{"formula": "In2 S4 Sr1", "sg": "I422", "xc": "GGA-PBEsol", "bulk modulus B0 [GPa]": 35}